Compound & Symmetry & Case & Functional & Remark & Electron band mass [mₑ] & observed \\
\hline
Ga2ScAlAs4 & Pm & 1 + 1 superlattice & LDA & - & 0.05 & - \\
ordered AlAs$_{0.5}$P$_{0.5}$ & P$\bar{4}$m2, #115 & - & PBE+D3 & doubtful & 0.33 & - \\
PbCdCs$_2$F$_6$ & R$\bar{3}$m, #166 & superlattice with 2/2 periodicity & PBEsol & - & 0.54 & - \\
TlKTeCl$_6$ & R$\bar{3}$m, #166 & superlattice with 2/2 periodicity & PBE & doubtful & 0.45 & - \\
MgZnSi2O6 & P2/m & 2 + 2 superlattice & revPBE & doubtful: it relaxed to a cell whose proportions differ from the given one's by over 8% & 0.36 & - \\
Sb$_2$SSeI$_2$ & Pmn2$_1$, #31 & - & PBE+D3(BJ) & - & 0.33 & - \\
Cd₂SeSO₈ & #38 & 1 + 1 superlattice & PBE & - & 0.41 & - \\
Zr$_2$LaCsO$_6$ & Amm2, #38 & - & r2SCAN & doubtful & 0.69 & - \\
AlScCu$_2$O$_4$ & P$\bar{3}$m1, #164 & superlattice with 1/1 periodicity & PBEsol & - & 0.60 & - \\
wurtzite AlSb & - & - & PBE+D3(BJ) & - & 0.16 & AlSb (F-43m): electron mass = 0.3 m_e (mean value) \\
ordered In$_{0.25}$Ga$_{0.5}$Al$_{0.25}$As$_{0.5}$P$_{0.5}$ & Pm, #6 & superlattice with 1/1 periodicity & PBEsol+D3(BJ) & - & 0.09 & - \\
calcite-type AlBO$_3$ & R$\bar{3}$c, #167 & - & PBEsol & - & 0.94 & - \\